{"compound": "rhombohedral perovskite LAO", "system": "complex of calcium incorporated on the lanthanum sublattice and an oxygen vacancy defect, lowest-energy configuration for each charge state", "method": "DFT (r2SCAN)", "remark": "rough, as the host's stress is far from linear; not checked against measurements", "pressure coefficient of the transition level's height above the valence band (+1/0) [meV/GPa]": -3, "pressure coefficient of the transition level's depth below the conduction band (+1/0) [meV/GPa]": -3}
{"compound": "alpha-quartz SiO2", "space_group": "P3221", "system": "Zr on Si's site next to Zr on Si's site, in its lowest form at each charge", "method": "DD-r2SCAN", "remark": "the pair may not be bound; depends on the cell's size; not checked against measurements", "pressure coefficient of the transition level's height above the valence band (+1/0) [meV/GPa]": 134, "pressure coefficient of the transition level's depth below the conduction band (+1/0) [meV/GPa]": -5}